First-principles data

compound & space group & case & theory & remark & result \\
\hline
excess sulfur atom in a-Ta4N5 & - & lowest-energy site, averaged over cells & DFT-r2SCAN & a most stable site has a host atom moved to another place, and a lower one may have been missed; a learned potential made the glass & d_min(S–host) 2.42 Å; sulfur coordination number 5.3 \\
the aqueous cleavage of the Si-O bond of Si(OH)3-OB(OH)3⁻ (a cluster model of borosilicate glass) by OH⁻ with N(CH3)4⁺ & - & 3 further explicit waters, etchant at 1 mol/L, its parts already together, associative path & r2SCAN-D4/SMD//B3LYP-D4 & this method missed its lab check; the change with temperature is unreliable & decadic logarithm of the Eyring–Polanyi rate per bond in s⁻¹ at 80 °C with the pre-formed etchant complex at 1 mol dm⁻³ 2.5 \\
Ni2Al3 & P-3m1, no. 164 & iodine diffusing interstitially, ground state I_Al with the Al atom pushed out, slow direction lying in (001) & r2SCAN+rVV10 + harmonic transition-state theory on rescaled r2SCAN geometries and vibrations & not checked against measurements; the lowest interstitial has a host atom off its site, which may take a high barrier to reach; in the undisturbed crystal it would dissolve less, bind to vacancies much more strongly and perhaps move faster; one saddle of the network is mostly a move of host atoms, with an assumed prefactor; most of the impurity would be trapped at vacancies, so a measured diffusivity would be lower; reaching this path from the most stable site may cost more & log10 of the diffusion coefficient in m²/s at 100 °C -28.3; log10 of the diffusion coefficient in m²/s at 400 °C -18.8; log10 of the diffusion coefficient in m²/s at 800 °C -14.5; diffusion Ea (local Arrhenius slope, 400 °C) 1.57 eV; log10 of the diffusion pre-exponential factor D0 (m²/s) at 400 °C -7.1 \\
amorphous SiO2 capped with amorphous Hf0.5Zr0.5O2 & - & Si atom (bonded to 4 O at 1.59 to 1.71 Å; 2.1 Å from the defect's centre; 1.7 Å into the amorphous SiO2 from the interface) at an O vacancy (charge +2; 0.3 Å into the amorphous Hf0.5Zr0.5O2 from the interface) in a stack & r2SCAN ΔSCF on HSE06 geometries & atoms' shifts narrowly missed their lab check; one small model of the interface; includes a wider rearrangement of the stack; atoms move off their sites; the frozen core made Si's shifts 12% too large in test molecules & EB(Si 2p, with defect) − EB(Si 2p, same atom without defect) 1.82 eV \\
In-Ga-Zn oxide (amorphous, 2:1:2 metal atomic ratio) & - & Ga atom (bonded to 4 O; 3.34 Å from the defect) at an O vacancy holding one H (charge -1; as H on metal; the missing O was bonded to 3 In and 1 Ga; nearest metals Ga at 1.8 Å, In at 2.2 Å, In at 2.4 Å, In at 2.5 Å and Ga at 3.4 Å) & HSE06 on r2SCAN geometries & such values missed their lab check; a learned potential made the glass; it may ionize in a larger cell; metals trap two of the electrons, and in HSE06 such forms are almost never as stable as charge +1 & ⁷¹Ga QCC (C_Q) -19.0 MHz \\
α-cristobalite SiO2(101) with 4.9 single silanols per nm² & - & band of the torsion of OH bonded to Si (one mode per cell) at the reacting site before the step Hf-O-H* + AlMe3 → Hf-O-AlMe2* + CH4 (earlier: HfCl4 binds at O-H and loses Cl as HCl, then H2O replaces the grafted group's Cl with OH, releasing HCl (three times)), 1.6 nm² cell & r2SCAN+rVV10 & not checked against measurements & IR intensity per cell with the field normal to the surface 19 km/mol \\
amorphous GeO2 & - & reaction Ge-O + HCl → Ge-Cl + H-O of one molecule with one Ge-O bond, mean over 3 typical bonds & rev-vdW-DF2 on r2SCAN+rVV10 geometries & barely checked against measurements; a learned potential made the glass; probably about 0.2 eV too low, to judge by coupled cluster on molecules; at some sites the attacked bond doesn't fully break; a higher saddle may lie on the way; at some sites a higher saddle may lie on the way & E(TS) − E(free molecule) − E(empty glass) 0.67 eV; activation energy relative to the molecule's lowest-energy state next to the bond 0.90 eV \\
amorphous In-Ga oxide (In:Ga = 1:5) & - & O atom (neighbours Ga at 1.85 Å (which has 4 O), Ga at 1.96 Å (4 O), Ga at 1.97 Å (4 O); 1.74 Å from the defect) at an O vacancy with one H 3.0 Å away (charge 0; as H on metal; the missing O was bonded to 3 Ga; the metals nearest to the vacant site are Ga at 1.6 Å, Ga at 1.8 Å, Ga at 2.2 Å, Ga at 3.5 Å and Ga at 3.5 Å) & LAK on r2SCAN geometries & not checked against measurements; a learned potential made the glass; this form is never the stable one in HSE06 & ¹⁷O a_iso -106 MHz; ¹⁷O hyperfine coupling Axx (smallest-magnitude principal value) -95.0 MHz; principal ¹⁷O hyperfine coupling constant of intermediate magnitude -95.0 MHz; ¹⁷O hyperfine tensor eigenvalue of greatest magnitude -128 MHz \\
HfSiO4 & I4_1/amd, no. 141 & nearest-neighbor Si_Hf–Si_Hf pair, charge +2, spin 1, about C1 symmetry, nucleus: O with 1 Si at 1.63 Å and 2 Hf at 2.12 to 2.33 Å, 4.45 Å from the atom with the most spin & DD-PBE0 on HSE06 geometries & - & ¹⁷O isotropic hyperfine coupling constant -5.73 MHz; anisotropic part b of the ¹⁷O hyperfine interaction (A∥ = a_iso + 2b) -4.97 MHz; oxygen-17 quadrupole coupling constant (QCC) -2.62 MHz; site spin magnetisation (Voronoi-cell integration) 0.054 electrons \\
SrTiO3(001) (tetragonal, SrO-terminated), bare before adsorption of 5.0 HF per nm² & - & surface unit cell of 1.21 nm² & r2SCAN+rVV10 & a rebuilt layer, which a real surface needn't reach; from a provisional projection & mean ICOHP of the intact back bonds to Sr, Ti before the modification (surface O bonded to 1 H of the added atoms) -2.13 eV; mean ICOHP of the intact back bonds to Sr, Ti after the modification (surface O bonded to 1 H of the added atoms) -1.41 eV \\
non-crystalline Y2Si2O7 & - & one Ar atom, at one cell's bottleneck, in a ring of 3 Y, 2 Si and 5 O atoms, centred 1.37 Å from the nearest atom of the undisturbed glass, closest contact Ar to O 2.49 Å & r2SCAN on r2SCAN+rVV10 geometries & not checked against measurements; a learned potential made the glass; bonds of the glass change & percolation barrier for permeation through the glass, measured from the free gas 4.16 eV; bottleneck energy of the easiest diffusion path through the glass, relative to the most stable site 3.15 eV \\
In-Ga-Zn oxide (amorphous, 3:2:1 metal atomic ratio) & - & O atom (neighbours Ga at 1.87 Å (which has 4 O), In at 2.08 Å (5 O), Zn at 2.08 Å (5 O), In at 2.20 Å (6 O)), quenched sample no. 8, free of defects & r2SCAN ΔSCF & not checked against measurements; a learned potential made the glass & O 1s binding energy relative to the average for oxygen in the defect-free film 0.58 eV \\